free-standing ZrO$_{2}$ slab (parent phase: polar orthorhombic Pca21, orientation: (111), cation layers: 6), c as the polar axis, unpassivated; PBEsol on r2SCAN+rVV10 geometries (remark: not checked against measurements); relative energy of the parent bulk polymorph, referenced to bulk monoclinic P21/c: 52.3 meV per cation; electron potential energy in vacuum outside the positive polar surface minus that outside the negative one: -1.65 eV